First-principles data

[rev-vdW-DF2] CH3 adsorbed on Mo(110) (remark: this method missed its lab check): adsorption energy E_ads (negative = bound) = -2.68 eV, formation energy referenced to gas-phase CH₄ and H₂ = -0.22 eV
[HSE06-D3//r2SCAN+rVV10] SiPh(OMe)3 adsorbed on amorphous Si3N4 with 4.3 NH2 and 4.3 NH per nm², undissociated, 0.43 molecules/nm² (remark: not checked against measurements; one small patch, and a learned potential made the glass; the surface is metastable, as it has a lower form): adsorption energy (negative if bound) = -1.18 eV
[r2SCAN+rVV10] C2H2 adsorbed on bare NiSi(010), in the setting Pnma, whose b is the shortest axis, coverage 0.89 per nm², intact (remark: not checked against measurements; the thin slab distorts; the surface is metastable, as it has a lower form): adsorption energy (negative if bound) = -3.09 eV
[rev-vdW-DF2] adsorbed CO₂ on Co/Si-terminated CoSi₂(110) (remark: this method missed its lab check): adsorption energy E_ads (negative = bound) = -0.69 eV, formation energy referenced to gas-phase H₂O, CH₄ and H₂ = 1.30 eV
[r2SCAN+rVV10] SiH₃(NiPr₂) adsorbed on OH-terminated amorphous HfO₂ (6.7 OH nm⁻²), undissociated, 0.84 molecules/nm² (remark: not checked against measurements; one small patch, and a learned potential made the glass): adsorption energy (negative if bound) = -1.02 eV
[r2SCAN+rVV10] Hf(NMe2)4 adsorbed on θ-TaN(0001), with a full layer of NH in the places of the next N, undissociated, 1.12 molecules/nm² (remark: not checked against measurements; an idealized termination): adsorption energy (negative if bound) = -0.97 eV
[RPA+rSE@PBEsol//r2SCAN+rVV10] atomic O adsorbed on α-cristobalite SiO2(101) with 2.4 OSiMe3 and 2.4 OH per nm², surface coverage 0.61 /nm² (remark: not checked against measurements; distant slab atoms move, so it may depend on the cell's size; one of several forms of this termination; at best metastable, as a reacted form is lower in r2SCAN+rVV10; a bond of the surface opens): adsorption energy (negative if bound) = -1.43 eV
[RPBE//rev-vdW-DF2] MoO₂Cl adspecies on the Si termination of tetragonal MoSi₂(112) (remark: the same calculation in rev-vdW-DF2 missed its lab check; the surface itself rearranges): adsorption energy E_ads (negative = bound) = -3.54 eV, formation energy relative to Mo(s), HCl(g), H₂O(g) and H₂(g) = -2.24 eV